We ran r2SCAN meta-GGA on rhombohedral LiScSeTe (space group R3m) and found that its electron band mass is 1.53 mₑ.
When orthorhombic Li2Ba2AsBi (space group Amm2) is calculated with vdW-DF-C09, the electron band mass is 0.29 mₑ.